Computed values

1. LaRu2As2 (space group I4/mmm): DFT-r2SCAN mean atomic volume 19.1 Å3/atom
2. SrAl2As2 (space group P6_3/mmc): r2SCAN+rVV10 magnetic moment 0.00 μ_B/atom